Calculations on Mg3Al14O24 [Cm] with r²SCAN shifted to the HSE06 gap yield a refractive index at long wavelengths of 1.67, an electronic permittivity of 2.80, a refractive index at 589 nm of 1.69, a birefringence at long wavelengths of 0.007, a birefringence at 589 nm of 0.007 and a Abbe number of 81. With r²SCAN shifted to the HSE06 gap, we obtain for RhSi3P2 [P1, #1] a refractive index at long wavelengths of 3.88, an electronic permittivity of 15.1, a refractive index at 589 nm of 4.53, a birefringence at long wavelengths of 0.221, a birefringence at 589 nm of 0.606 and an onset of direct absorption at 1 per μm of 1.59 eV. With r²SCAN+U shifted to the HSE06 gap, we obtain for TaVF6 [R-3m] a refractive index at long wavelengths of 1.56, an electronic permittivity of 2.43, a refractive index at 589 nm of 1.67, a birefringence at long wavelengths of 0.010, a birefringence at 589 nm of 0.033 and an onset of direct absorption at 1 per μm of 2.30 eV. Calculations on BiAsSe3 [P21/m, #11] with r²SCAN+rVV10 shifted to the HSE06 gap yield a refractive index at long wavelengths of 4.29, an electronic permittivity of 18.4, a refractive index at 589 nm of 5.25, a birefringence at long wavelengths of 1.030, a birefringence at 589 nm of 1.376 and an onset of direct absorption at 1 per μm of 1.19 eV.